Simulation summary

Crystal & Case & Functional & Result \\
\hline
first intermediate (INT1) in the aqueous reaction of H3PO4 with Si(NH2)2F-NHSiH3 (silicon nitride cluster model, Si-N scission) & 2 further explicit waters, etchant at 1 mol/L, associative path; at this point: adduct & B3LYP-D4/C-PCM & Si–N(leaving group) distance 1.721 angstrom; new Si–O bond length 1.704 angstrom; ∠(new ligand–central atom–leaving group) 118 deg \\
the first transition state in the aqueous cleavage of the Si-N bond of SiF3-N(SiH3)2 (a cluster model of silicon nitride) by HF with HCl & 3 further explicit waters, etchant at 1 mol/L, its parts already together, associative path; at this point: Si-F forms & B3LYP-D4/C-PCM & Si–N(leaving group) distance 1.686 angstrom; imaginary-mode frequency ν_i (magnitude) 121 cm⁻¹; internuclear distance of the nascent Si–F bond 2.380 angstrom; angle θ between the incipient bond and the bond to the leaving group (LG) 82 deg \\
the second intermediate in the aqueous cleavage of the Si-N bond of Si(NHSiH3)3-NH2 (a cluster model of silicon nitride) by water (helped by H2SO4) & 3 further explicit waters, etchant at 1 mol/L, its parts already together, associative path; at this point: adduct & B3LYP-D4/C-PCM & Si–N(leaving group) distance 1.989 angstrom; new Si–O bond length 1.875 angstrom; ∠(new ligand–central atom–leaving group) 175 deg \\
first intermediate in the aqueous cleavage of the Si-N bond of Si(NH2)3-NHSiH3 (a cluster model of silicon nitride) by HF with HCl & 3 further explicit waters, etchant at 1 mol/L, its parts already together, associative path; at this point: adduct & B3LYP-D4/C-PCM & Si–N(leaving group) distance 1.719 angstrom; new Si–F bond length 1.704 angstrom; ∠(new ligand–central atom–leaving group) 92 deg \\
first transition state in the aqueous cleavage of the Si-N bond of Si(NH2)F2-NH2 (a cluster model of silicon nitride) by water & 3 further explicit waters, in pure water, associative path; at this point: Si-O forms & B3LYP-D4/C-PCM & Si–N(leaving group) distance 1.695 angstrom; imaginary-mode frequency ν_i (magnitude) 42 cm⁻¹; internuclear distance of the nascent Si–O bond 3.097 angstrom; angle θ between the incipient bond and the bond to the leaving group (LG) 70 deg \\
second activated complex formed as HF splits the silicon–nitrogen bond of Si(NH2)3-NHSi(CH3)3 (a cluster mimicking SiCN) in aqueous solution & 3 further explicit waters, etchant at 1 mol/L, associative path; at this point: H transfer & B3LYP-D4/C-PCM & Si–N(leaving group) distance 1.825 angstrom; imaginary-mode frequency ν_i (magnitude) 715 cm⁻¹ \\
SiF3-NHSiH3 cluster model of silicon nitride at the third transition state of Si–N cleavage by HF(aq) & 3 further explicit waters, etchant at 1 mol/L, associative path; at this point: Si-O forms & B3LYP-D4/C-PCM & Si–N(leaving group) distance 1.922 angstrom; imaginary-mode frequency ν_i (magnitude) 90 cm⁻¹; internuclear distance of the nascent Si–O bond 3.098 angstrom; angle θ between the incipient bond and the bond to the leaving group (LG) 90 deg \\
third transition state for Si–N bond breaking in aqueous silicon nitride etching by H2O with the aid of NH3 (cluster model Si(OH)3-NHSiH3) & 3 further explicit waters, etchant at 1 mol/L, associative path; at this point: H transfer & B3LYP-D4/C-PCM & Si–N(leaving group) distance 1.884 angstrom; imaginary-mode frequency ν_i (magnitude) 930 cm⁻¹ \\